Simulation summary

| formula | symmetry | system | functional | remark | surface energy σ [J/m²] |
|---|---|---|---|---|---|
| Fe16 Hf3 Sb1 Ti4 | P-43m | (100) surface | r²SCAN | - | 2.31 |
| As1 Fr1 K2 | Fm-3m | (100) surface | GGA-PBEsol | - | 0.15 |
| Nb6Mn6ZnGaSi4 | P-62m | (10-11) surface | r²SCAN | - | 2.13 |
| β-bismuth trioxide | - | (110) surface | r²SCAN | - | 0.40 |
| Bi1 Pt4 Sb3 Sc4 | P-43m | (110) surface | r²SCAN | may be polar | 1.29 |
| MgB2C6 | F222 | (001) surface | r²SCAN | - | 0.89 |
| Mn2MoF7 | C2 | (100) surface | r²SCAN | - | 0.47 |
| La2 Mg1 O6 Si1 | R-3 | (11-20) surface | r²SCAN | - | 1.29 |
| Nb6VGe | Pm-3 | (321) surface | r²SCAN | - | 2.45 |
| C1 N3 Ti6 | P2_1/m | (10-1) surface | r²SCAN | - | 2.17 |
| N2 Sc1 Ti2 | Immm | (103) surface | r²SCAN | - | 1.60 |
| B1 Co2 Fe1 | Pnma | (122) surface | r²SCAN | - | 2.75 |
| As1 Ga1 Pd2 | Pmn2_1 | (011) surface | r²SCAN | - | 1.06 |
| AgGaS2 (AGS) | P3m1 | (01-11) surface | r²SCAN | may be polar | 0.25 |
| Sr2Ta4H13 | F-43m | (111) surface | r²SCAN | - | 0.97 |
| Ca1 Mn1 O6 Y1 Zr1 | Cc | (22-3) surface | r²SCAN | may be polar | 1.30 |
| K4CdSF4 | I4/mmm | (114) surface | r²SCAN | perhaps lowered by a distortion | 0.30 |
| Ba2 Bi3 Cs3 Sr1 | Amm2 | (102) surface | r2SCAN+rVV10 | - | 0.42 |
| Sc2Cr3S12 | P321 | (01-11) surface | r²SCAN | perhaps lowered by a distortion | 0.39 |
| Pd8AuAl2 | C2/m | (40-3) surface | r²SCAN | - | 1.60 |
| Be3 Fe4 Si1 | I4/mcm | (211) surface | GGA-PBEsol | - | 2.73 |
| Pt1 Si4 Zr4 | C2/m | (31-3) surface | r²SCAN | - | 1.90 |
| K3 Na2 P3 Si1 | P2_1/c | (101) surface | r²SCAN | - | 0.26 |
| Cr1 Cs8 F1 N9 O5 | C2 | (001) surface, NM calculation | r²SCAN | - | 0.16 |
| Ag1 Ga1 Hg2 Te4 | I-42m | (102) surface | r2SCAN+rVV10 | - | 0.34 |
| Co1 Si1 Y1 | P6_3/mmc | (0001) surface | r²SCAN | - | 1.54 |
| Ti2Mn3Al | C2/m | (100) surface | r²SCAN | - | 2.08 |
| H6 K2 Mn1 V1 | Fm-3m | (110) surface | r2SCAN+rVV10 | - | 0.92 |
| B4 C1 Sc3 | C2/m | (111) surface | r²SCAN | - | 2.38 |
| Ga2 Mn3 | I4/mmm | (105) surface | r²SCAN | - | 1.20 |
| Mn2 Mo1 O5 | I4_1/amd | (112) surface | r²SCAN | - | 0.55 |
| ZnGe2(NH3)2(CH3)2SeS3 | P1 | (111) surface | r²SCAN | - | 0.14 |